With PW91, we obtain for Al4P3As (Amm2, no. 38) a CBM effective mass of 0.31 m_e.
With DFT-r2SCAN, we obtain for Mn2SeTe (C222) a CBM effective mass of 0.85 m_e.
Calculations on In3PAs2 (C222, no. 21) with r2SCAN+rVV10 yield a CBM effective mass of 0.03 m_e.
Calculations on GaInN2 (P3m1, no. 156) (under uniaxial strain of +1.5% in the [1-100] direction) with DFT-PBEsol (remark: doubtful: the gap is so narrow that the bands may be inverted) yield a CBM effective mass of 0.05 m_e.